First-principles data

Task: estimate the HSE06 result for the (010) double perovskite LiLa2SbO6 surface (slab thickness = 8.6 Å).
Answer: ionization potential 6.47 eV

Task: estimate the r2SCAN+SOC result for the (010) monoclinic InGaS2Se surface (Cm) (slab thickness = 3.8 Å).
Answer: ionization potential 6.26 eV

Q: What does PBEsol give for Cl-site Br in a sheet of SbSeCl (1 out of 12) (remark: doubtful)?
A: The ionization potential is 5.80 eV.

Q: What does HISS+SOC give for the (10-11) rhombohedral Na2Li2PbSb2 surface (R-3m) (slab thickness = 8.4 Å)?
A: The ionization potential is 3.98 eV.

Q: What does vdW-DF give for a film, in (100) orientation, of K2MgGeSe4 (thickness t ≈ 12 Å (ordered-cell indices))?
A: The ionization potential is 5.67 eV.

Task: estimate the r2SCAN result for the (001) triclinic SnHgS2 surface (P-1) (slab thickness = 9.2 Å).
Answer: ionization potential 6.25 eV

Q: What does vdW-DF-cx give for the (001) tetragonal YSc2N3 surface (P4/nmm) (slab thickness = 13.8 Å)?
A: The ionization potential is 2.86 eV.

In experiments on SiO2 (amorphous), the ionisation energy is 9.4 eV.
Q: What does r2SCAN give for the (10-10) rhombohedral SiO2 surface (R32) (slab thickness = 4.6 Å)?
A: The ionization potential is 7.40 eV.

Task: estimate the PBEsol result for the (110) surface of CsKAgSb (Ama2) (12.8 Å film).
Answer: ionization potential 2.75 eV

Task: estimate the LDA result for a 2D sheet of monoclinic ZrPt2S6 (C2/m) (2-layer stack) (remark: doubtful: the cells may differ in a second way, such as a distortion that only some of them made, so their differences needn't come from the stated change).
Answer: ionization potential 6.18 eV

Q: What does LDA give for the (001) surface of YFeF6 (Fm-3m) (12.3 Å film)?
A: The ionization potential is 7.24 eV.

Task: estimate the HSE06+D3 result for a sheet of Hf2ZrTiSe8 (C2/m) (3 layers).
Answer: ionization potential 5.93 eV

Q: What does r2SCAN give for the (001) monoclinic In2HfCl2Br4 surface (C2/m) (slab thickness = 17.9 Å)?
A: The ionization potential is 6.58 eV.

Task: estimate the r2SCAN+D3(BJ)+SOC result for a sheet of Ta3TeI7 (P63mc) (2 layers) (remark: doubtful).
Answer: ionization potential 5.31 eV

Q: What does HSE06 give for the (010) surface of ZrSSe (Pnma) (3.8 Å film)?
A: The ionization potential is 6.68 eV.

Task: estimate the PBEsol result for the (001) orthorhombic ordered Cd0.5Hg0.5Te surface (Pnma) (slab thickness = 12.0 Å).
Answer: ionization potential 4.79 eV